β-Ga2O3 [C2/m], Br on O's site, on the 4i site with 3 Ga neighbours at a mean 1.91 Å
functional: HSE06 hybrid DFT
distance from the Br atom to its nearest neighbour, Ga (charge +2): 2.54 Å
displacement of the Br atom from the lattice site (charge +2): 0.53 Å
distance from the Br atom to its nearest neighbour, Ga (charge +1): 2.42 Å
displacement of the Br atom from the lattice site (charge +1): 0.46 Å

wurtzite gallium nitride, substitutional Br impurity at the N site (BrN)
functional: r2SCAN meta-GGA
distance from the Br atom to its nearest neighbour, Ga (charge +2): 2.39 Å
displacement of the Br atom from the lattice site (charge +2): 0.09 Å